Computed values

crystal & space group & method & remark & energy of mixing from In2AlAs3 and Ga2AlAs3 in the Pm structure [meV/atom] \\
\hline
InGa$_{3}$Al$_{2}$As$_{6}$ & No. 6 & revPBE+D3(BJ) & doubtful: it includes the strain energy of another functional's geometry & 9.799 \\